formula  system  method  result
second transition state in the aqueous cleavage of the Ge-O bond of Ge(GeH3)3-OGeH3 (a cluster model of germanium's native oxide) by acid hydrolysis with H3O⁺  3 further explicit waters, etchant at 1 mol/L, associative path; at this point: Ge-O breaks and H transfer  ωB97M-V/SMD//B3LYP-D4  WBI of the Ge–O bond to the leaving group 0.09; net atomic charge of the germanium centre from intrinsic atomic orbitals 0.40 e; net atomic charge of the leaving O from IAO population analysis -0.84 e
first transition state in the aqueous cleavage of the Ge-O bond of Ge(OH)3-OSiH3 (a cluster model of SiGe's oxide) by H3PO4  1 further explicit water, etchant at 1 mol/L, associative path; at this point: Ge-O forms  ωB97M-V/SMD//B3LYP-D4  WBI of the Ge–O bond to the leaving group 0.70; net atomic charge of the germanium centre from intrinsic atomic orbitals 1.77 e; net atomic charge of the leaving O from IAO population analysis -0.99 e; Wiberg index for the partially formed Ge-O bond 0.15
first transition structure for hydrolytic scission of the Ge-O bond of Ge(OH)₃-OGe(OH)₃, a molecular model of GeO₂, in water  1 further explicit water, in pure water, associative path; at this point: Ge-O forms  ωB97M-V/SMD//B3LYP-D4  WBI of the Ge–O bond to the leaving group 0.72; net atomic charge of the germanium centre from intrinsic atomic orbitals 1.76 e; net atomic charge of the leaving O from IAO population analysis -0.94 e; Wiberg index for the partially formed Ge-O bond 0.15
first transition state in the aqueous cleavage of the Ge-O bond of Ge(OH)3-OSiH3 (a cluster model of SiGe's oxide) by oxalic acid  3 further explicit waters, etchant at 1 mol/L, associative path; at this point: Ge-O forms  ωB97M-V/SMD//B3LYP-D4  WBI of the Ge–O bond to the leaving group 0.72; net atomic charge of the germanium centre from intrinsic atomic orbitals 1.78 e; net atomic charge of the leaving O from IAO population analysis -0.98 e; Wiberg index for the partially formed Ge-O bond 0.15
the second transition state in the aqueous cleavage of the Ge-O bond of Ge(OH)-OGeOH (a cluster model of GeO) by HF with H3O⁺  3 further explicit waters, etchant at 1 mol/L, its parts already together, associative path; at this point: Ge-F forms, Ge-O breaks and H transfer  ωB97M-V/SMD//B3LYP-D4  WBI of the Ge–O bond to the leaving group 0.81; net atomic charge of the germanium centre from intrinsic atomic orbitals 0.90 e; net atomic charge of the leaving O from IAO population analysis -0.91 e; Wiberg index for the partially formed Ge-F bond 0.24
the first transition state in the aqueous cleavage of the Ge-O bond of Ge(OH)3-OSiH3 (a cluster model of SiGe's oxide) by water  6 further explicit waters, in pure water, associative path; at this point: Ge-O forms  ωB97M-V/SMD//B3LYP-D4  WBI of the Ge–O bond to the leaving group 0.69; net atomic charge of the germanium centre from intrinsic atomic orbitals 1.75 e; net atomic charge of the leaving O from IAO population analysis -0.99 e; Wiberg index for the partially formed Ge-O bond 0.17